First-principles data

formula, symmetry, theory, result
Zn5PdSr2, Cmcm, r2SCAN, NN Zn–Zn separation 2.51 Å; d_NN(Pd–Zn) 2.59 Å; d_NN(Sr–Pd) 3.16 Å; d_NN(Sr–Zn) 3.19 Å
Sc3MgZn4, I4/mmm, r2SCAN, d_NN(Mg–Zn) 2.83 Å; d_NN(Sc–Zn) 2.83 Å
SnMnBa2O6, Fm-3m, r2SCAN+U, elastic constant C11 295 GPa; elastic constant C12 96.3 GPa; elastic constant C44 118 GPa
Cu4S3Cl, Pmn21, r2SCAN, formation enthalpy -0.4 eV per atom
Pt2Ni3Fe, Fmmm, r2SCAN, density of electronic states at ε_F 0.96 per eV per atom
MnInTeO6, Pc, r2SCAN+U, elastic constant C46 -20.8 GPa
Sr2Rh3AuSn4, P-4m2, r2SCAN, ρ 8.37 g/cc
FeScO3, P63/mmc, r2SCAN+U, first-order pressure coefficient of the electronic gap -4.5 meV/GPa; calculated band gap volume deformation potential 0.87 eV; calculated dE_g^dir/d ln V 0.97 eV; volume scaling exponent of the magnetic moment 0.11; modulus of hydrostatic compression 192 GPa